## Ge$_2$MoCrTe$_6$, nanosheet, uniaxially strained in-plane by +2%, normal to a shortest lattice vector
PW91 results
theoretical E$_{gap}$: 0.33 eV

## beta-silicon nitride, under uniaxial strain of +2% in the [0001] direction
HSE06 results
theoretical E$_{gap}$: 5.32 eV
lab value: unstrained Si3N4 (amorphous): band gap 5.0 eV (stoichiometric)

## tetragonal Hf$_3$BC$_2$ in I4/mmm, tetragonal, external pressure of 4 GPa
PBEsol results
theoretical E$_{gap}$: 0.00 eV

## alpha-Sn in Fd-3m
optB88-vdW results
theoretical E$_{gap}$: 0.00 eV
lab value: band gap 0.0 eV (α, 300 K)